Crystal  Space group  Case  Theory  Mean nearest-neighbour distance [Å]  Slab thickness d between the centres of the outermost atoms [Å]  Minimum interatomic distance [Å]
GaAl3As3Bi  R3m  (11-20) surface, 8.3 Å film  r2SCAN  2.475  7.585  2.427